Simulation summary

At the GGA-PBEsol level, the (100) surface of WMo2O6 in P42/mnm (9.8 Å film) shows a calculated energy band gap of 0.0 eV. At the GGA-PBEsol level, the (110) surface of NaTaN2 in I-42d (15.0 Å film) shows a calculated energy band gap of 1.0 eV. At the HSE12s level, a (11-20)-oriented surface of UCu2As2 in P-3m1, trigonal (4.0 Å film) (remark: doubtful) shows a calculated energy band gap of 0.8 eV. According to HSE06, ordered Mg0.25Cd0.75S0.75Se0.25 in Cm, monoclinic has a calculated energy band gap of 2.2 eV.